First-principles data

Compound; System; Functional; Mean distance from P to 4 Ga neighbours (for the defect's P) [Å]; Net spin moment [μB]
gallium mononitride (GaN); P_N center, 0 charge state, C_3v configuration; r²SCAN; 2.200; 0